{"compound": "amorphous InGaO_x (In/Ga = 1/5)", "system": "O atom (bonded to 3 Ga; 3.49 Å from the defect) at an O vacancy with one H 4.1 Å away (charge +1; as H on metal; the missing O was bonded to 3 Ga; the metals nearest to the vacant site are Ga at 2.2 Å, Ga at 2.6 Å, Ga at 2.9 Å, Ga at 3.1 Å and Ga at 3.1 Å)", "method": "r2SCAN", "remark": "such values missed their lab check; a learned potential made the glass", "quadrupole coupling C_Q of ¹⁷O [MHz]": 6.44, "field-gradient asymmetry η": 0.54}
{"compound": "amorphous In-Ga-Zn oxide (In:Ga:Zn = 2:3:1)", "system": "O atom (bonded to 1 In and 2 Zn at 1.92 to 2.02 Å), defect-free, quenched sample 4", "method": "r2SCAN with semicore states", "remark": "such values missed their lab check; a learned potential made the glass", "quadrupole coupling C_Q of ¹⁷O [MHz]": 4.39}